DFT results

1. the aqueous oxidation of the Si-H bond of Si(GeH3)3-H (a cluster model of SiGe) by HO2⁻, 3 further explicit waters, etchant at 1 mol/L, multistep oxidation: ωB97M-V/SMD//B3LYP-D4 (remark: this method missed its lab check; probably too high, as this functional overestimates saddles with a long O-O bond) free energy of the second transition state (formation of the H-O bond with cleavage of the Si-H and O-O bonds) with respect to the isolated reactants at 25 °C 94.2 kJ mol⁻¹
2. wet-etch step in which aqueous OH⁻ breaks the Ge-Si bond of Ge(OSiH₃)(SiH₃)₂-SiH₃ (cluster model for SiGe with native oxide on top), 3 further explicit waters, etchant at 1 mol/L, associative path: PBE0-D3(BJ)/SMD//B3LYP-D4 (remark: this method missed its lab check; no saddle was found, so a constrained structure stands in for it) Gibbs energy at 25 °C of the second transition state, where the germanium–silicon bond breaks, referenced to infinitely separated reactants 107.5 kJ mol⁻¹